We ran r²SCAN on LaMn2B6 (space group Immm) and found that its density is 5.99 g/cm³, its energy above competing phases is 30 meV/atom, its cohesive energy is 5.81 eV/atom and its states at Fermi level is 0.25 per eV per atom.
When MgGaSe2Br (space group P3m1) is calculated with r2SCAN+rVV10, the density is 4.47 g/cm³, the energy above competing phases is 6 meV/atom and the cohesive energy is 3.50 eV/atom.
We ran r²SCAN on RbNi(SeH)Se (space group P21/m) and found that its density is 4.03 g/cm³, its energy above competing phases is 75 meV/atom and its cohesive energy is 3.13 eV/atom.
We ran GGA-PBE on CsUTeSe (space group R-3m) and found that its density is 6.55 g/cm³, its energy above competing phases is 11 meV/atom, its cohesive energy is 4.03 eV/atom and its states at Fermi level is 1.00 per eV per atom.
We ran r2SCAN+rVV10 on Y(BH4)Br2 (space group I222) and found that its density is 3.29 g/cm³ and its cohesive energy is 3.78 eV/atom.
When KMn2AsTe (space group I4mm) is calculated with r²SCAN, the density is 4.37 g/cm³ and the cohesive energy is 3.26 eV/atom.
We ran r²SCAN on Ba2BiNbO6 (space group R-3) and found that its density is 7.08 g/cm³, its energy above competing phases is 22 meV/atom and its cohesive energy is 5.68 eV/atom.
When B2 VRu (space group Pm-3m) (NM calculation) is calculated with r²SCAN, the density is 9.48 g/cm³, the cohesive energy is 5.76 eV/atom and the states at Fermi level is 1.48 per eV per atom.
When K4Ag5O10 (space group P2/m) is calculated with r²SCAN, the density is 4.46 g/cm³, the energy above competing phases is 51 meV/atom, the cohesive energy is 3.06 eV/atom and the states at Fermi level is 0.33 per eV per atom.
We ran r²SCAN on K2BaCrAs2 (space group C2/m) and found that its density is 3.57 g/cm³, its cohesive energy is 2.79 eV/atom and its states at Fermi level is 0.339 per eV per atom.
We ran r²SCAN on NaV3(BO3)2(CO3)2 (space group P-1) and found that its density is 3.63 g/cm³ and its cohesive energy is 6.08 eV/atom.
When VO (space group P-6m2) is calculated with r2SCAN+U, the density is 5.53 g/cm³. As measured, VO (Fm-3m) has a density of 5.758 g/cm³.
When ZnAl2SiP4 (space group Pc) is calculated with r²SCAN, the density is 2.86 g/cm³, the energy above competing phases is 17 meV/atom and the cohesive energy is 3.92 eV/atom.
We ran r²SCAN on W3MnB4 (space group Amm2) and found that its density is 13.52 g/cm³, its energy above competing phases is 12 meV/atom, its cohesive energy is 6.88 eV/atom and its states at Fermi level is 0.36 per eV per atom.
When Pb2I3Cl (space group R3) is calculated with GGA-PBE, the density is 3.61 g/cm³, the energy above competing phases is 20 meV/atom and the cohesive energy is 2.66 eV/atom.
When NaCrF3 (space group Cc) is calculated with r²SCAN, the density is 3.34 g/cm³, the energy above competing phases is 95 meV/atom and the cohesive energy is 4.24 eV/atom.